First-principles data

CH4* on Si-terminated tetragonal MoSi2(112) with O* preadsorbed at 14.5 nm⁻², 1.24 nm² surface supercell
functional: rev-vdW-DF2
remark: the surface itself rearranges; the layer has a lower arrangement that the search missed; may include a further rebuilding of the surface
length of the C–H bond in the adsorbed state: 1.10 Å